{"formula": "pristine Ru(0001) against a methylated amorphous SiO2 model of SiOCH bearing 2.8 Si-CH3 and 1.4 OH groups per nm²", "case": "initial uptake of tricarbonyl(trimethylenemethane)ruthenium after the inhibitor (dimethylamino)trimethylsilane (100 Pa; a layer with a one-molecule gap in each cell wherever it stays, which leaves SiOCH with none), precursor at 10 Pa", "xc": "transition-state theory on rev-vdW-DF2//r2SCAN+rVV10 (no better than guessing on published processes)", "remark": "this method missed its lab check on sticking probabilities; first steps on ideal surfaces, not a film's selectivity; one patch of a glass that a learned potential made; the slab may have a lower form; this approach missed its lab check on selectivity; uptake on Ru(0001) may be too high; uptake on SiOCH may be too low", "log10 of the uptake rate on Ru(0001) over that on SiOCH (150 °C)": 11.3}